Computed values

Crystal; Case; Method; Remark; Hole optical mass [m_e]; Unscreened plasma frequency [eV]
SiGe (F-43m) at a substitutional Be doping level of 3.7×10²⁰ cm⁻³ (Ge-site dopant fraction x = 1.56%); ordered alloy, periodic array of neutral dopants, at the undoped r2SCAN lattice, no spin-orbit coupling; r2SCAN; the same calculation in HSE06 missed its lab check; 0.327; 1.76
InAlP₂ (P-4m2) with a substitutional Mg concentration of 3.4×10²⁰/cm³ (3.12% of Al lattice sites); ordered alloy, periodic array of neutral dopants, at the undoped r2SCAN lattice, no spin-orbit coupling; LAK on r²SCAN geometries; the same calculation in HSE06 missed its lab check; 0.659; 0.844